With PBEsol, we obtain for Ir substituting for Mg in wurtzite MgTe (space group P63mc) (2.78% Ir) a net magnetic moment of the simulation cell (spin only) of 3 μB and a maximum spin magnetic moment on a single atom of 1.363 μB.
With DD-RSH-CAM, we obtain for the neutral Si vacancy (VSi) (site 4 of 5) in Ge9Si5 (space group Cm, #8) (42 atoms per supercell) (remark: doubtful: a hybrid seldom loses a moment, so this one has probably kept a false state from its start) a net magnetic moment of the simulation cell (spin only) of 0.000 μB and a maximum spin magnetic moment on a single atom of 0.000 μB.
With r²SCAN+rVV10, we obtain for the neutral Tc self-interstitial (Tc_{i}) in cobalt technetium chloride CoTcCl6 (space group P-31m, #162) (24 atoms per supercell) (remark: doubtful) a net magnetic moment of the simulation cell (spin only) of 11 μB.
Calculations on Al on the Fe site (AlFe) (site 1 of 2) in rubidium potassium iron oxide Rb4K2Fe2O5 (space group Cm, #8) (1 out of 4) with LDA+U yield a net magnetic moment of the simulation cell (spin only) of 4.981 μB and a maximum spin magnetic moment on a single atom of 3.628 μB.
With r2SCAN, we obtain for the neutral Rb vacancy (VRb) (10-fold site) in Rb5CoTeO2 (space group P4/mmm, #123) (36 atoms per supercell) a net magnetic moment of the simulation cell (spin only) of 9 μB and a maximum spin magnetic moment on a single atom of 1.917 μB.
Calculations on P on the Se site (PSe) (site 5 of 5) in Mg3Cd3Se5Te (space group P3m1, #156) (1 out of 20) with PBEsol (remark: doubtful: the moment doesn't fit the electron count, so bands are partly filled on this k-mesh) yield a net magnetic moment of the simulation cell (spin only) of 0.555 μB and a maximum spin magnetic moment on a single atom of 0.180 μB.
Calculations on the neutral Rb vacancy (VRb) in rubidium mercury indium telluride RbHg2InTe4 (space group I222, #23) (32 atoms per supercell) with PBEsol (remark: doubtful: the moment doesn't fit the electron count, so bands are partly filled on this k-mesh) yield a net magnetic moment of the simulation cell (spin only) of 0.741 μB and a maximum spin magnetic moment on a single atom of 0.044 μB.
With r²SCAN+D3(BJ)-ATM, we obtain for P on the O site (PO) (site 1 of 4) in lanthanum scandium oxide La3ScO6 (space group Cmc21, #36) (1 out of 24) a net magnetic moment of the simulation cell (spin only) of 1 μB and a maximum spin magnetic moment on a single atom of 0.443 μB.
With r²SCAN+rVV10, we obtain for Fe substituting for Mg in MgC2 (space group P42/mnm) (1 in 16) a net magnetic moment of the simulation cell (spin only) of 2 μB and a maximum spin magnetic moment on a single atom of 1.953 μB.
Calculations on Te on the Ge site (TeGe) in B20 RuGe (1 out of 16) with r2SCAN (remark: doubtful) yield a net magnetic moment of the simulation cell (spin only) of 2 μB and a maximum spin magnetic moment on a single atom of 0.211 μB.
Calculations on Sb on the Se site (SbSe) (next to 3 Zr) in ZrSn3S6Se2 (space group P3m1, #156) (1 out of 6) with DD-RSH-CAM (remark: doubtful: a missing or small moment may come from starting with too little spin, or none) yield a net magnetic moment of the simulation cell (spin only) of 0.000 μB and a maximum spin magnetic moment on a single atom of 0.000 μB.
With r²SCAN+D4, we obtain for Se on the I site (SeI) in RaBiO2I (space group Cmcm, #63) (1 out of 8) a net magnetic moment of the simulation cell (spin only) of 1 μB and a maximum spin magnetic moment on a single atom of 0.793 μB.
Calculations on Ni on the Pt site (NiPt) in radium scandium platinum oxide Ra2ScPtO6 (space group Fm-3m, #225) (1 out of 4) with r2SCAN (remark: doubtful) yield a net magnetic moment of the simulation cell (spin only) of 3.998 μB and a maximum spin magnetic moment on a single atom of 0.400 μB.
Calculations on the neutral Mn vacancy (VMn) (4-fold site) in manganese tin oxide Mn4SnO8 (space group C2/m, #12) (26 atoms per supercell) with OFR2 (remark: not the ground state) yield a net magnetic moment of the simulation cell (spin only) of 25 μB and a maximum spin magnetic moment on a single atom of 3.906 μB.
Calculations on Hf on the Ga site (HfGa) in chalcopyrite CuGaSe2 (space group I-42d, #122) (Hf doping level: 12.5%) with r2SCAN yield a net magnetic moment of the simulation cell (spin only) of 0.926 μB and a maximum spin magnetic moment on a single atom of 0.451 μB.
With PBEsol, we obtain for Co on the Cu site (CoCu) in stannite-type Cu2ZnSnSe4 (1 out of 8) (remark: doubtful: the moment doesn't fit the electron count, so bands are partly filled on this k-mesh) a net magnetic moment of the simulation cell (spin only) of 2.37 μB and a maximum spin magnetic moment on a single atom of 1.804 μB.
With r2SCAN, we obtain for the neutral Pd vacancy (VPd) (site 1 of 5) in Cr-Pd-Ga compound CrPd14Ga (space group P4/mmm, #123) (32 atoms per supercell) (remark: doubtful) a net magnetic moment of the simulation cell (spin only) of 3.409 μB.
Calculations on a neutral N-on-S antisite (NS) in NiC2N2S2 (space group C2/m, #12) (42 atoms per supercell) with vdW-DF yield a net magnetic moment of the simulation cell (spin only) of 11 μB and a maximum spin magnetic moment on a single atom of 1.338 μB.
With WC, we obtain for the neutral Ge vacancy (VGe) (site 1 of 2) in Ge2Si5 (space group I-4m2, #119) (70 atoms per supercell) a net magnetic moment of the simulation cell (spin only) of 0.001 μB and a maximum spin magnetic moment on a single atom of 0.000 μB.
With HSE06+D3(BJ), we obtain for P on the Te site (PTe) (site 2 of 5) in TiPt4Se5Te5 (space group P3m1, #156) (P doping level: 6.67%) (remark: doubtful: the run may have ended in a false, metastable or unconverged electronic or spin state) a net magnetic moment of the simulation cell (spin only) of 0.026 μB and a maximum spin magnetic moment on a single atom of 0.035 μB.
Calculations on S on the Cl site (SCl) (12-fold site) in barium strontium chloride Ba2SrCl6 (space group P-62m, #189) (S doping level: 5.56%) with PBEsol yield a net magnetic moment of the simulation cell (spin only) of 1 μB and a maximum spin magnetic moment on a single atom of 0.707 μB.
Calculations on the neutral Sb vacancy (VSb) (site 4 of 4) in In8PAs3Sb4 (space group Pm, #6) (32 atoms per supercell) with HSE06 (remark: doubtful) yield a net magnetic moment of the simulation cell (spin only) of 0.000 μB and a maximum spin magnetic moment on a single atom of 0.000 μB.
With r²SCAN+rVV10, we obtain for Fe substituting for Co in Ba2CoReO6 (space group Fm-3m) (1 in 4) (remark: not the ground state; doubtful) a net magnetic moment of the simulation cell (spin only) of 9 μB and a maximum spin magnetic moment on a single atom of 3.864 μB.
With OFR2, we obtain for Au on the Si site (AuSi) in ilmenite-type ZnSiO3 (space group R-3, #148) (1 out of 8) a net magnetic moment of the simulation cell (spin only) of 0.999 μB and a maximum spin magnetic moment on a single atom of 0.339 μB.